Q: What does rSCAN give for a free-standing 2D crystal of MoO2Br2 (strained -0.5% along both in-plane axes)?
A: The electron affinity χ is 5.84 eV.

Task: estimate the DFT-PBE result for a free-standing 2D crystal of PbPS3 (using the SnPS3 cell parameters).
Answer: electron affinity χ 3.97 eV

Q: What does DFT (r2SCAN) give for a free-standing 2D crystal of O3I?
A: The electron affinity χ is 6.15 eV.

Task: estimate the HSE06@PBE result for a free-standing 2D crystal of InBiTe3 (remark: doubtful).
Answer: electron affinity χ 3.86 eV

Q: What does DFT (LDA) give for a free-standing 2D crystal of GeBiSbTe4 (remark: doubtful)?
A: The electron affinity χ is 5.21 eV.

Q: What does DFT-PBE give for a free-standing 2D crystal of SnSSe (remark: doubtful)?
A: The electron affinity χ is 5.12 eV.

Q: What does DFT (r2SCAN) give for a free-standing 2D crystal of GeSb2Te4 (remark: doubtful)?
A: The electron affinity χ is 4.11 eV.

Q: What does PBE+D3(BJ) give for a sheet of Bi2S3 (on the lattice of Bi2Se3)?
A: The electron affinity χ is 5.64 eV.